Relaxed structures from a DFT study of Cd on Y's site in YAl3N4 (Cm)

They can include metastable forms and reference structures, such as a clean host or a free molecule. Learned potentials proposed many of the starting structures, and made any amorphous part.

A periodic cell (Al54CdN72Y17, atomic moments summing to 0.8 μB), relaxed in r2SCAN:
144
Lattice="-6.4205 -3.2708 -10.0826 -5.9223 -11.4476 0.0128 -11.8446 6.5415 0.0256" pbc="T T T"
Y -12.325 -11.609 -10.067
Y -18.24 0.164 -10.05
N -12.185 -9.911 -8.776
N -18.114 -1.535 -8.76
N -12.171 -13.254 -8.666
N -18.082 -8.166 -8.725
N -12.188 -6.578 -8.744
N -18.109 -4.87 -8.735
N -12.205 -3.281 -8.745
N -12.189 -0.002 -8.733
N -18.097 1.811 -8.65
N -15.435 -9.824 -8.612
N -21.284 -8.175 -8.565
N -9.528 -8.188 -8.629
N -15.439 -6.534 -8.614
N -21.373 -4.936 -8.597
N -9.529 -4.903 -8.623
N -15.454 -3.248 -8.614
N -9.525 -1.649 -8.624
N -15.455 0.036 -8.611
Al -10.487 -9.843 -8.011
Al -16.386 -8.177 -7.985
Al -10.488 -6.552 -8.001
Al -16.407 -4.891 -7.989
Al -10.506 -3.275 -7.998
Al -16.416 -1.599 -7.994
Al -10.483 -0.006 -7.995
Al -16.361 1.706 -7.953
Al -22.28 -6.606 -7.943
Al -13.661 -9.848 -7.652
Al -19.548 -8.17 -7.6
Al -13.674 -6.556 -7.638
Al -19.586 -4.897 -7.619
Al -7.786 -4.842 -7.627
Al -13.681 -3.27 -7.629
Al -7.782 -1.704 -7.628
Al -19.592 -1.606 -7.639
Al -13.671 0.01 -7.623
N -13.521 -11.491 -6.678
N -13.539 -8.207 -6.665
N -7.606 -6.502 -6.689
N -19.463 -3.244 -6.653
N -19.448 -6.526 -6.628
N -13.555 -4.919 -6.649
N -7.661 -3.273 -6.578
N -13.555 -1.63 -6.642
N -13.526 1.638 -6.631
N -11.049 -9.824 -6.142
N -16.958 -8.173 -6.111
N -11.042 -6.547 -6.127
N -16.967 -4.893 -6.119
N -11.072 -3.275 -6.133
N -5.1 -1.653 -6.116
N -16.977 -1.619 -6.128
N -11.031 -0.006 -6.12
N -16.945 1.65 -6.088
Al -11.917 -11.468 -5.621
Al -11.932 -8.187 -5.624
Al -17.845 -6.533 -5.595
Al -11.945 -4.916 -5.616
Al -17.857 -3.257 -5.61
Al -6.016 -3.271 -5.592
Al -11.942 -1.633 -5.612
Al -17.846 0.021 -5.606
Al -11.917 1.633 -5.604
Y -9.116 -9.806 -5.059
Y -9.099 -6.537 -5.055
Y -9.088 -0.005 -5.053
Y -15.026 -8.176 -5.033
Y -20.935 -6.551 -5.003
Y -15.044 -4.906 -5.024
Y -9.172 -3.272 -5
Y -15.053 -1.633 -5.028
Y -15.015 1.637 -5.006
N -8.991 -11.437 -3.712
N -8.985 -8.172 -3.701
N -14.914 -6.544 -3.678
N -8.987 -4.924 -3.681
N -14.912 -3.268 -3.677
N -8.986 -1.621 -3.682
N -14.905 -0.008 -3.67
N -8.989 1.632 -3.7
N -14.896 3.27 -3.656
N -12.244 -8.178 -3.581
N -18.163 -6.537 -3.561
N -6.317 -6.538 -3.588
N -12.241 -4.909 -3.57
N -18.162 -3.265 -3.568
N -6.317 -3.27 -3.567
N -12.237 -1.64 -3.569
N -6.321 0 -3.591
N -12.237 1.632 -3.569
Al -7.277 -8.175 -2.955
Al -7.282 1.636 -2.959
Al -13.208 -6.541 -2.938
Al -19.129 -4.899 -2.93
Al -7.279 -4.907 -2.947
Al -13.207 -3.274 -2.936
Al -7.279 -1.633 -2.949
Al -13.198 -0.007 -2.935
Al -13.188 3.272 -2.926
Al -10.472 -8.176 -2.595
Al -16.401 -6.533 -2.569
Al -10.472 -4.918 -2.577
Al -16.4 -3.277 -2.568
Al -4.548 -3.27 -2.592
Al -10.472 -1.63 -2.578
Al -16.392 0 -2.566
Al -4.545 0.002 -2.606
Al -10.471 1.636 -2.586
N -10.352 -9.807 -1.607
N -10.344 -6.552 -1.592
N -16.255 -4.905 -1.599
N -4.416 -4.903 -1.609
N -10.347 -3.275 -1.6
N -16.281 -1.632 -1.578
N -4.427 -1.632 -1.614
N -10.348 0.002 -1.598
N -10.359 3.268 -1.596
N -7.827 -8.184 -1.081
N -13.771 -6.539 -1.07
N -7.842 -4.91 -1.08
N -13.771 -3.272 -1.068
N -7.846 -1.632 -1.082
N -13.765 -0.002 -1.068
N -1.979 0.001 -1.147
N -7.849 1.641 -1.089
N -13.744 3.276 -1.052
Al -8.733 -9.824 -0.582
Al -8.722 -6.554 -0.57
Al -8.73 -3.274 -0.572
Al -14.652 -1.636 -0.559
Al -2.808 -1.623 -0.591
Al -8.734 0.004 -0.572
Al -14.643 1.643 -0.557
Al -8.734 3.277 -0.576
Al -14.679 -4.905 -0.537
Cd -17.828 -4.905 -0.11
Y -11.842 -6.537 0.019
Y -5.91 -4.963 0
Y -11.842 -3.251 0.018
Y -5.918 -1.659 0.002
Y -11.837 0.058 0.015
Y -5.92 1.635 -0.003

A periodic cell (Al54CdN72Y17, charge +2, atomic moments summing to 0.8 μB), relaxed in r2SCAN:
144
Lattice="-6.4205 -3.2708 -10.0826 -5.9223 -11.4476 0.0128 -11.8446 6.5415 0.0256" pbc="T T T"
Y -12.298 -11.808 -9.915
Y -18.21 0.358 -9.889
N -12.18 -10.015 -8.82
N -18.051 -8.156 -8.75
N -12.186 -6.617 -8.763
N -18.118 -4.831 -8.756
N -12.233 -3.287 -8.781
N -18.113 -1.434 -8.794
N -12.195 -0.007 -8.739
N -15.429 -9.835 -8.623
N -21.16 -8.175 -8.589
N -9.531 -8.208 -8.637
N -15.441 -6.526 -8.635
N -21.42 -4.993 -8.613
N -9.531 -4.892 -8.631
N -15.468 -3.223 -8.626
N -9.528 -1.672 -8.635
N -15.507 0.097 -8.629
N -6.222 -4 -8.54
N -6.225 -2.549 -8.544
Al -10.49 -9.871 -8.029
Al -16.369 -8.171 -8.003
Al -10.499 -6.577 -8.008
Al -16.412 -4.875 -8.003
Al -10.558 -3.28 -8.01
Al -16.418 -1.577 -8.009
Al -10.492 0 -7.999
Al -22.129 -6.688 -7.923
Al -16.203 1.788 -7.918
Al -13.665 -9.883 -7.694
Al -13.681 -6.573 -7.666
Al -19.599 -1.578 -7.674
Al -19.459 -8.165 -7.583
Al -19.567 -4.887 -7.622
Al -7.887 -4.752 -7.57
Al -13.691 -3.271 -7.64
Al -7.883 -1.801 -7.571
Al -13.659 0.024 -7.617
N -13.485 -11.572 -6.778
N -7.566 -6.426 -6.782
N -13.532 -8.247 -6.704
N -13.569 -4.939 -6.67
N -19.47 -3.211 -6.681
N -13.57 -1.619 -6.663
N -19.464 -6.511 -6.625
N -13.544 1.643 -6.612
N -7.757 -3.277 -6.445
N -11.058 -9.844 -6.178
N -11.121 -3.279 -6.166
N -5.113 -1.692 -6.186
N -16.988 -1.605 -6.154
N -16.98 -8.166 -6.125
N -11.019 -6.562 -6.133
N -16.975 -4.881 -6.131
N -11.019 -0.003 -6.121
N -16.938 1.684 -6.137
Al -11.908 -11.485 -5.669
Al -11.932 -8.199 -5.646
Al -17.846 -6.519 -5.597
Al -11.958 -4.938 -5.638
Al -17.861 -3.245 -5.63
Al -11.957 -1.623 -5.626
Al -17.829 0.036 -5.643
Al -11.915 1.633 -5.584
Al -6.057 -3.277 -5.548
Y -9.133 -9.789 -5.085
Y -15.031 -8.178 -5.072
Y -9.052 -6.547 -5.08
Y -9.049 0.01 -5.083
Y -15.049 -4.903 -5.03
Y -15.063 -1.63 -5.045
Y -15.012 1.635 -4.954
Y -15.033 4.868 -5.014
Y -9.302 -3.274 -4.914
N -9.031 -11.437 -3.759
N -8.958 -8.175 -3.697
N -14.912 -6.563 -3.695
N -8.978 -4.967 -3.682
N -14.901 -3.253 -3.689
N -8.992 -1.577 -3.688
N -9.022 1.649 -3.71
N -12.242 -8.187 -3.61
N -18.165 -6.522 -3.559
N -6.302 -6.538 -3.609
N -12.233 -4.92 -3.589
N -18.157 -3.274 -3.576
N -6.307 -3.27 -3.565
N -12.231 -1.638 -3.587
N -14.918 -0.035 -3.649
N -6.336 -0.002 -3.635
N -12.252 1.636 -3.558
N -14.876 3.277 -3.612
Al -13.198 -6.552 -2.963
Al -19.175 -4.894 -3.011
Al -7.274 -4.918 -2.952
Al -13.185 -3.27 -2.955
Al -7.288 -1.624 -2.959
Al -7.303 1.647 -2.98
Al -7.25 -8.18 -2.937
Al -13.199 -0.019 -2.93
Al -13.162 3.278 -2.881
Al -10.474 -8.176 -2.621
Al -16.389 -6.557 -2.595
Al -10.464 -4.95 -2.573
Al -16.382 -3.251 -2.593
Al -4.556 -3.272 -2.582
Al -10.477 -1.606 -2.578
Al -4.568 0.006 -2.624
Al -10.494 1.646 -2.574
Al -16.399 -0.013 -2.537
N -10.367 -9.802 -1.623
N -10.314 -6.579 -1.593
N -16.138 -4.904 -1.642
N -4.399 -4.896 -1.605
N -10.336 -3.281 -1.638
N -4.442 -1.629 -1.62
N -10.366 0.009 -1.595
N -16.348 -1.654 -1.506
N -10.439 3.291 -1.531
N -2.07 0.001 -1.192
N -13.747 -6.553 -1.093
N -7.826 -4.919 -1.087
N -13.742 -3.26 -1.085
N -7.861 -1.626 -1.098
N -13.779 -0.012 -1.062
N -7.883 1.656 -1.109
N -7.745 -8.214 -1.033
N -13.671 3.3 -0.984
Al -8.768 -9.803 -0.592
Al -8.691 -6.574 -0.57
Cd -17.872 -4.909 -0.551
Al -14.589 -4.903 -0.557
Al -8.726 -3.282 -0.594
Al -14.655 -1.647 -0.569
Al -2.843 -1.641 -0.592
Al -8.75 0.008 -0.583
Al -14.626 1.652 -0.551
Al -8.752 3.294 -0.597
Y -11.819 -6.536 0.006
Y -5.898 -5.023 -0.011
Y -11.809 -3.227 0.001
Y -5.945 -1.686 -0.011
Y -11.845 0.121 0.007
Y -5.954 1.637 -0.028

A periodic cell (Al27CdN36Y8, charge +3, net moment 2 μB), relaxed in HSE06 with forces of up to 0.42 eV/Å left:
72
Lattice="0 -9.8123 0 9.1326 0 5.0285 -8.6343 -4.9061 5.0669" pbc="T T T"
Y 0.108 -2.895 0.218
N 1.364 -0.962 1.076
N 0.018 -8.119 1.25
N 0.159 -4.713 1.295
Al 1.646 -8.059 2.073
Al 1.844 -4.919 2.087
Al -1.382 -8.151 2.416
Al -1.337 -4.892 2.409
Al 2.555 -1.82 2.47
Al -1.724 -11.397 2.591
N -1.202 -3.17 3.335
N -1.217 -9.842 3.379
N -1.26 -6.51 3.435
N 4.49 -1.682 3.35
N 4.751 -8.186 3.483
N 4.761 -4.979 3.476
N 1.216 -8.199 3.904
N 1.255 -4.925 3.935
N 6.963 -0.089 3.89
N -4.608 -9.837 4.009
N -4.712 -6.575 3.958
N -4.652 -3.34 3.988
N 1.405 -1.672 3.952
N 7.301 -3.27 4.052
Al -5.622 -4.949 4.23
Al 0.413 -9.86 4.424
Al 0.426 -3.266 4.423
Al -5.532 -11.489 4.465
Al -5.549 -8.232 4.494
Al 0.348 -6.553 4.46
Al 6.372 -4.931 4.503
Al 6.311 -1.764 4.547
Al 6.317 -8.097 4.582
Y 3.15 -8.187 4.986
Y -2.776 -6.6 5.049
Y 3.19 -4.944 5.024
Y -2.697 -3.335 5.041
Y -2.66 -9.823 5.101
Y 3.251 -11.446 5.255
N -6.296 -5.041 6.318
N -2.462 -4.968 6.343
N -2.59 -11.512 6.373
N 3.302 -9.718 6.443
N -2.496 -8.193 6.443
N 3.319 -6.583 6.375
N 3.338 -3.367 6.424
N -5.873 -11.492 6.53
N 0.087 -9.855 6.484
N 5.993 -8.174 6.536
N 0.131 -6.607 6.486
N 6.019 -4.937 6.512
N 0.088 -3.289 6.453
N 5.902 -1.653 6.483
N -5.696 -8.288 6.561
Al -0.742 -4.973 7.039
Al -0.878 -11.486 7.135
Al 5.022 -6.564 7.121
Al 4.981 -9.718 7.179
Al -0.801 -8.205 7.185
Al 5.018 -3.383 7.153
Al -4.04 -11.501 7.519
Al 1.808 -9.806 7.532
Al -3.941 -8.331 7.526
Al 1.832 -6.606 7.479
Al 1.806 -3.293 7.466
Al -3.336 -4.918 7.902
N 2.003 -11.479 8.436
N 1.852 -4.946 8.397
N 1.886 -8.211 8.603
N -1.393 -11.47 9.022
Cd 0.285 -14.469 9.85
Y 0.537 -11.304 10.057

A periodic cell (Al27CdN36Y8, charge +2, net moment 1 μB), relaxed in HSE06 with forces of up to 0.53 eV/Å left:
72
Lattice="0 -9.8123 0 9.1326 0 5.0285 -8.6343 -4.9061 5.0669" pbc="T T T"
Y 0.04 -6.791 0.177
Y 0.041 -3.012 0.175
N 0.141 -4.902 1.142
N 0.169 -9.094 1.532
N 0.168 -0.719 1.532
Al 1.819 -4.903 2.021
Al 2.029 -8.326 2.131
Al 2.027 -1.481 2.132
Al -1.333 -4.906 2.304
Al -1.461 -11.287 2.499
Al -1.463 -8.34 2.499
N -1.108 -6.612 3.208
N -1.108 -3.203 3.211
N 4.75 -4.907 3.391
N 4.68 -8.193 3.453
N 4.681 -1.623 3.454
N -1.36 -9.813 3.65
N 1.288 -11.394 3.908
N 1.289 -8.225 3.906
N 1.304 -4.903 3.876
N -4.715 -9.809 4.015
N -4.586 -6.56 3.963
N 7.295 -6.578 4.018
N -4.588 -3.247 3.961
N 7.296 -3.228 4.017
Al 0.448 -6.553 4.368
Al 0.447 -3.253 4.371
Al -5.564 -11.477 4.47
Al 6.298 -8.174 4.46
Al -5.563 -8.143 4.471
Al -5.449 -4.904 4.497
Al 6.399 -4.903 4.46
Al 6.298 -1.633 4.46
Al 0.345 -9.81 4.555
Y -2.6 -6.582 4.946
Y -2.602 -3.231 4.946
Y 3.241 -4.906 5.009
Y 3.192 -11.41 5.076
Y 3.192 -8.214 5.075
Y -2.853 -9.815 5.233
N -2.559 -4.907 6.239
N -2.556 -11.535 6.44
N -2.557 -8.093 6.439
N 0.113 -6.536 6.437
N 3.356 -6.549 6.363
N 0.116 -3.274 6.439
N 3.357 -3.263 6.363
N -5.928 -11.511 6.504
N 6.008 -11.405 6.501
N 3.276 -9.812 6.471
N 6.007 -8.216 6.502
N -5.927 -8.106 6.506
N -5.638 -4.904 6.528
N 6.015 -4.904 6.475
N 0.083 -9.81 6.557
Al -0.88 -4.904 7.004
Al 5.056 -6.54 7.113
Al 5.056 -3.269 7.112
Al -0.835 -11.472 7.182
Al 4.986 -9.811 7.179
Al -0.837 -8.15 7.182
Al -4.036 -11.494 7.538
Al -4.036 -8.133 7.537
Al 1.876 -6.547 7.47
Al -3.923 -4.909 7.49
Al 1.877 -3.269 7.47
Al 1.796 -9.815 7.602
N 2.12 -4.909 8.433
N 1.893 -11.5 8.561
N 1.893 -8.13 8.561
N -1.57 -4.903 8.874
Cd 0.384 -4.901 9.502

A periodic cell (Al27CdN36Y8, net moment 1 μB), relaxed in HSE06 with forces of up to 0.22 eV/Å left:
72
Lattice="0 -9.8123 0 9.1326 0 5.0285 -8.6343 -4.9061 5.0669" pbc="T T T"
Y 0.025 -6.638 0.013
N 0.146 -4.906 1.256
N 0.158 -8.34 1.382
N 0.159 -1.472 1.38
Al 1.895 -8.244 2.102
Al 1.838 -4.905 2.057
Al 1.893 -1.566 2.102
Al -1.321 -4.906 2.396
Al -1.364 -11.385 2.452
Al -1.365 -8.239 2.453
N 4.711 -8.178 3.436
N -1.181 -6.559 3.368
N 4.723 -4.907 3.415
N -1.18 -3.254 3.369
N 4.711 -1.638 3.435
N -1.25 -9.813 3.506
N 1.292 -4.904 3.928
N 1.304 -11.433 3.965
N -4.647 -9.809 3.976
N 1.305 -8.189 3.965
N -4.622 -6.541 3.975
N -4.623 -3.266 3.974
Al 6.332 -8.186 4.448
Al 0.415 -6.547 4.443
Al 6.349 -4.904 4.45
Al 0.414 -3.261 4.443
Al 6.332 -1.623 4.447
Al -5.529 -11.453 4.474
Al 0.392 -9.811 4.494
Al -5.529 -8.167 4.473
Al -5.539 -4.905 4.504
Y -2.67 -6.55 5.02
Y 3.226 -4.906 5.026
Y -2.671 -3.265 5.019
Y 3.228 -11.444 5.052
Y -2.741 -9.814 5.099
Y 3.228 -8.178 5.053
Y -8.608 -8.08 5.08
N -2.555 -4.908 6.344
N -2.568 -11.474 6.401
N 3.343 -9.812 6.398
N -2.567 -8.154 6.401
N 3.352 -6.534 6.38
N 3.352 -3.277 6.379
N -5.85 -11.466 6.519
N 0.095 -9.811 6.521
N -5.85 -8.156 6.519
N 6.017 -8.182 6.5
N 0.105 -6.538 6.487
N 6.024 -4.904 6.49
N 0.106 -3.273 6.488
N 6.017 -1.627 6.497
N -5.744 -4.905 6.551
Al -0.855 -11.457 7.142
Al 5.047 -9.811 7.133
Al -0.855 -8.167 7.142
Al 5.056 -6.533 7.125
Al -0.859 -4.905 7.122
Al 5.055 -3.275 7.126
Al -4.049 -11.464 7.51
Al 1.859 -9.813 7.51
Al -4.049 -8.163 7.509
Al 1.869 -6.527 7.497
Al -3.997 -4.907 7.504
Al 1.868 -3.286 7.497
N 1.98 -11.455 8.484
N 1.98 -8.17 8.484
N 2.011 -4.907 8.474
N -1.399 -11.453 9.019
N -1.398 -8.167 9.02
N -1.475 -4.904 8.95
Cd 0.436 -4.906 9.941

A periodic cell (Al27CdN36Y8, charge +3, net moment 2 μB), relaxed in DD-RSH-CAM with forces of up to 0.25 eV/Å left:
72
Lattice="0 -9.8123 0 9.1326 0 5.0285 -8.6343 -4.9061 5.0669" pbc="T T T"
Y 0.111 -2.909 0.199
N 1.36 -0.966 1.079
N 0.013 -8.112 1.251
N 0.156 -4.708 1.298
Al 1.637 -8.057 2.071
Al 1.84 -4.92 2.087
Al -1.382 -8.151 2.416
Al -1.336 -4.891 2.415
Al 2.553 -1.825 2.467
Al -1.73 -11.401 2.604
N -1.207 -3.172 3.344
N 4.491 -1.677 3.35
N -1.219 -9.844 3.382
N -1.255 -6.512 3.438
N 4.76 -8.185 3.488
N 4.761 -4.974 3.477
N 1.217 -8.2 3.901
N 1.252 -4.924 3.934
N 1.402 -1.673 3.948
N 6.96 -0.087 3.895
N -4.607 -9.839 4.005
N -4.708 -6.574 3.957
N -4.655 -3.343 3.984
N 7.295 -3.27 4.051
Al -5.622 -4.952 4.227
Al 0.411 -9.858 4.421
Al 0.422 -3.266 4.422
Al -5.534 -11.491 4.457
Al -5.544 -8.232 4.486
Al 0.35 -6.554 4.457
Al 6.363 -4.93 4.505
Al 6.315 -1.761 4.549
Al 6.318 -8.091 4.585
Y 3.153 -8.184 4.984
Y 3.188 -4.947 5.023
Y -2.704 -3.338 5.05
Y -2.663 -9.823 5.107
Y -2.77 -6.596 5.052
Y 3.246 -11.445 5.25
N -6.31 -5.047 6.311
N -2.456 -4.967 6.348
N -2.59 -11.51 6.375
N 3.307 -9.72 6.437
N -2.501 -8.193 6.444
N 3.32 -6.585 6.373
N 3.335 -3.363 6.418
N -5.877 -11.494 6.531
N 0.085 -9.853 6.492
N 5.994 -8.173 6.539
N 0.133 -6.608 6.489
N 6.017 -4.936 6.52
N 0.092 -3.289 6.459
N 5.908 -1.656 6.487
N -5.697 -8.29 6.564
Al -0.738 -4.973 7.032
Al -0.88 -11.487 7.136
Al 5.018 -6.566 7.12
Al 5.01 -3.384 7.149
Al 4.979 -9.716 7.177
Al -0.807 -8.204 7.181
Al -4.032 -11.499 7.526
Al 1.817 -9.811 7.526
Al -3.943 -8.326 7.528
Al 1.836 -6.605 7.477
Al 1.811 -3.295 7.467
Al -3.324 -4.917 7.908
N 2.004 -11.48 8.437
N 1.861 -4.948 8.392
N 1.895 -8.216 8.598
N -1.395 -11.464 9.024
Cd 0.296 -14.455 9.841
Y 0.535 -11.307 10.055

A periodic cell (Al27CdN36Y8, charge +2, net moment 1 μB), relaxed in DD-RSH-CAM with forces of up to 0.18 eV/Å left:
72
Lattice="0 -9.8123 0 9.1326 0 5.0285 -8.6343 -4.9061 5.0669" pbc="T T T"
Y 0.042 -6.785 0.173
Y 0.043 -3.019 0.171
N 0.135 -4.903 1.142
N 0.165 -10.519 1.531
N 0.165 -9.107 1.532
Al 1.81 -4.904 2.021
Al 2.024 -8.328 2.13
Al 2.022 -1.48 2.131
Al -1.331 -4.904 2.309
Al -1.461 -11.28 2.499
Al -1.462 -8.342 2.498
N -1.112 -6.613 3.212
N -1.112 -3.196 3.216
N 4.756 -4.905 3.401
N 4.684 -8.191 3.455
N 4.685 -1.621 3.454
N -1.36 -9.811 3.652
N 1.291 -11.398 3.909
N 1.292 -8.224 3.907
N 1.297 -4.905 3.873
N -4.714 -9.81 4.015
N -4.589 -6.561 3.964
N 7.296 -6.58 4.018
N -4.591 -3.247 3.962
N 7.297 -3.228 4.018
Al 0.443 -6.558 4.362
Al 0.443 -3.252 4.365
Al -5.565 -11.475 4.468
Al 0.347 -9.811 4.548
Al 6.301 -8.177 4.454
Al -5.564 -8.146 4.469
Al -5.451 -4.905 4.487
Al 6.401 -4.904 4.465
Al 6.301 -1.632 4.454
Y -2.607 -6.582 4.95
Y 3.232 -4.906 5.007
Y -2.609 -3.232 4.951
Y 3.196 -11.411 5.075
Y 3.195 -8.213 5.075
Y -2.852 -9.814 5.227
N -2.559 -4.908 6.241
N -2.555 -11.53 6.44
N -2.557 -8.098 6.439
N 0.11 -6.537 6.444
N 3.36 -6.549 6.358
N 0.113 -3.276 6.447
N 3.36 -3.264 6.358
N -5.937 -11.513 6.503
N 6.008 -11.404 6.506
N 3.277 -9.812 6.468
N 6.007 -8.217 6.507
N -5.937 -8.106 6.505
N -5.639 -4.905 6.532
N 6.017 -4.904 6.483
N 0.087 -9.812 6.557
Al -0.884 -4.906 7.006
Al 5.053 -6.54 7.115
Al 5.053 -3.269 7.115
Al -0.836 -11.472 7.18
Al 4.981 -9.811 7.181
Al -0.838 -8.151 7.179
Al -4.02 -11.49 7.547
Al -4.021 -8.133 7.547
Al 1.885 -6.547 7.466
Al -3.923 -4.906 7.49
Al 1.885 -3.265 7.467
Al 1.801 -9.812 7.598
N 2.125 -4.906 8.422
N 1.895 -11.497 8.56
N 1.897 -8.128 8.56
N -1.571 -4.904 8.874
Cd 0.389 -4.902 9.502

A periodic cell (Al27CdN36Y8, net moment 1 μB), relaxed in DD-RSH-CAM:
72
Lattice="0 -9.8123 0 9.1326 0 5.0285 -8.6343 -4.9061 5.0669" pbc="T T T"
Y 0.024 -6.645 0.015
Y 0.025 -3.167 0.016
N 0.142 -4.907 1.254
N 0.159 -8.334 1.387
N 0.159 -1.478 1.384
Al 1.895 -8.242 2.102
Al 1.833 -4.905 2.055
Al 1.893 -1.567 2.1
Al -1.319 -4.906 2.401
Al -1.36 -11.388 2.455
Al -1.363 -8.238 2.457
N 4.714 -8.177 3.436
N -1.18 -6.558 3.375
N 4.723 -4.907 3.419
N -1.18 -3.254 3.376
N 4.715 -1.638 3.436
N -1.245 -9.813 3.505
N 1.293 -4.904 3.926
N -4.65 -9.81 3.978
N 1.309 -8.189 3.964
N -4.625 -6.541 3.973
N -4.626 -3.266 3.972
N 1.308 -1.62 3.964
Al 6.333 -8.186 4.444
Al 0.416 -6.548 4.439
Al 6.347 -4.904 4.448
Al 0.416 -3.261 4.439
Al 6.333 -1.623 4.444
Al -5.532 -11.454 4.47
Al 0.396 -9.811 4.489
Al -5.531 -8.167 4.47
Al -5.542 -4.904 4.498
Y -2.676 -6.548 5.016
Y 3.221 -4.905 5.027
Y -2.676 -3.267 5.016
Y 3.229 -11.443 5.053
Y -2.741 -9.814 5.095
Y 3.228 -8.181 5.053
N -2.559 -4.907 6.345
N -2.568 -11.473 6.398
N 3.342 -9.812 6.397
N -2.568 -8.154 6.398
N 3.353 -6.535 6.377
N 3.353 -3.276 6.378
N -5.847 -11.464 6.522
N 0.094 -9.811 6.522
N -5.847 -8.159 6.522
N 6.018 -8.185 6.505
N 0.101 -6.539 6.489
N 6.023 -4.904 6.495
N 0.101 -3.271 6.491
N 6.019 -1.623 6.503
N -5.746 -4.905 6.556
Al -0.859 -11.455 7.142
Al 5.042 -9.811 7.136
Al -0.859 -8.168 7.142
Al 5.053 -6.536 7.126
Al -0.864 -4.905 7.121
Al 5.053 -3.273 7.125
Al -4.04 -11.462 7.512
Al 1.864 -9.812 7.51
Al -4.041 -8.164 7.512
Al 1.873 -6.529 7.494
Al -3.997 -4.907 7.506
Al 1.872 -3.284 7.495
N 1.979 -11.454 8.487
N 1.98 -8.171 8.486
N 2.019 -4.906 8.463
N -1.482 -4.904 8.946
N -1.397 -11.451 9.02
N -1.397 -8.168 9.021
Cd 0.44 -4.907 9.933

A periodic cell (Al27CdN36Y8, charge +1, net moment 2 μB), relaxed in HSE06 with forces of up to 0.11 eV/Å left:
72
Lattice="0 -9.8123 0 9.1326 0 5.0285 -8.6343 -4.9061 5.0669" pbc="T T T"
Y 0.015 -3.159 0.035
N 0.14 -4.927 1.239
N 0.145 -8.29 1.354
N 0.164 -1.465 1.404
Al 1.871 -8.238 2.093
Al 1.834 -4.908 2.056
Al 1.915 -1.573 2.122
Al -1.361 -8.213 2.441
Al -1.325 -4.921 2.39
Al -1.38 -11.377 2.459
N -1.165 -3.252 3.348
N 4.717 -8.172 3.437
N -1.186 -6.547 3.386
N 4.724 -4.918 3.42
N 4.683 -1.639 3.449
N -1.241 -9.801 3.489
N 1.307 -4.907 3.928
N 1.329 -11.432 3.983
N -4.635 -9.807 3.994
N 1.31 -8.186 3.96
N -4.645 -6.544 3.972
N -4.604 -3.276 3.995
Al 0.414 -6.547 4.449
Al 0.429 -3.263 4.427
Al 6.319 -1.63 4.45
Al -5.462 -11.457 4.508
Al 0.4 -9.808 4.479
Al -5.535 -8.17 4.487
Al 6.341 -8.181 4.453
Al -5.542 -4.909 4.519
Al 6.358 -4.915 4.455
Y -8.525 -11.548 5.045
Y 3.232 -8.177 5.041
Y -2.692 -6.551 5.015
Y 3.233 -4.899 5.027
Y -2.639 -3.281 5.022
Y 3.241 -11.445 5.094
Y -2.714 -9.8 5.103
N -2.57 -11.476 6.397
N 3.33 -9.798 6.425
N -2.579 -8.146 6.413
N 3.333 -6.531 6.375
N -2.572 -4.917 6.354
N 3.335 -3.287 6.433
N -5.853 -11.464 6.495
N 0.081 -9.807 6.52
N -5.859 -8.161 6.523
N 6.003 -8.182 6.503
N 0.095 -6.543 6.498
N 6.006 -4.904 6.494
N 0.087 -3.283 6.488
N 5.994 -1.624 6.51
N -5.76 -4.902 6.557
Al -0.869 -11.458 7.145
Al 5.042 -6.538 7.13
Al -0.88 -4.925 7.129
Al 5.055 -9.798 7.158
Al -0.872 -8.158 7.154
Al 5.074 -3.28 7.158
Al -4.046 -11.466 7.508
Al 1.815 -9.751 7.477
Al -4.058 -8.17 7.515
Al 1.851 -6.534 7.496
Al -4.014 -4.903 7.508
Al 1.81 -3.355 7.472
N 2.053 -11.462 8.386
N 1.961 -8.174 8.501
N 1.998 -4.917 8.492
N -1.358 -11.457 9.034
N -1.403 -8.169 9.034
N -1.489 -4.915 8.958
Cd 0.411 -4.893 9.96

A periodic cell (Al27CdN36Y8, charge +1, net moment 2 μB), relaxed in DD-RSH-CAM:
72
Lattice="0 -9.8123 0 9.1326 0 5.0285 -8.6343 -4.9061 5.0669" pbc="T T T"
Y 0.006 -3.148 0.03
N 0.135 -4.913 1.239
N 0.14 -8.245 1.34
N 0.165 -1.475 1.428
Al 1.847 -8.232 2.085
Al 1.827 -4.904 2.058
Al 1.935 -1.578 2.134
Al -1.346 -8.197 2.431
Al -1.326 -4.923 2.396
Al -1.396 -11.386 2.471
N 4.728 -8.169 3.439
N -1.195 -6.539 3.403
N 4.735 -4.921 3.423
N -1.167 -3.252 3.355
N 4.686 -1.643 3.448
N -1.229 -9.8 3.474
N 1.303 -4.907 3.926
N 1.327 -11.434 3.984
N -4.632 -9.81 4
N 1.306 -8.184 3.959
N -4.653 -6.546 3.972
N -4.612 -3.273 3.996
Al 0.406 -6.545 4.448
Al 0.426 -3.264 4.421
Al 6.315 -1.63 4.444
Al -5.435 -11.455 4.538
Al 0.402 -9.807 4.467
Al -5.537 -8.172 4.488
Al 6.347 -8.186 4.455
Al -5.55 -4.912 4.514
Al 6.361 -4.918 4.457
Y -8.514 -11.528 5.04
Y 3.233 -8.185 5.035
Y -2.705 -6.552 5.019
Y 3.234 -4.91 5.022
Y -2.645 -3.289 5.023
Y 3.234 -11.449 5.091
Y -2.702 -9.799 5.093
N -2.568 -11.475 6.386
N 3.326 -9.803 6.431
N -2.576 -8.153 6.409
N 3.331 -6.544 6.373
N -2.573 -4.92 6.357
N 3.334 -3.292 6.418
N -5.85 -11.457 6.497
N 0.081 -9.807 6.521
N -5.859 -8.161 6.528
N 6.002 -8.184 6.508
N 0.095 -6.545 6.508
N 6.006 -4.906 6.499
N 0.087 -3.287 6.496
N 5.996 -1.628 6.517
N -5.768 -4.901 6.564
Al -0.875 -11.461 7.143
Al 5.036 -6.542 7.128
Al -0.887 -4.931 7.135
Al 5.048 -9.799 7.156
Al -0.877 -8.156 7.152
Al 5.056 -3.283 7.15
Al 1.819 -3.386 7.448
Al -4.031 -11.465 7.512
Al 1.811 -9.724 7.457
Al -4.043 -8.175 7.521
Al 1.857 -6.535 7.497
Al -4.011 -4.902 7.513
N 2.078 -11.457 8.367
N 1.956 -8.176 8.51
N 1.999 -4.923 8.491
N -1.351 -11.46 9.031
N -1.402 -8.171 9.032
N -1.493 -4.922 8.961
Cd 0.416 -4.869 9.963
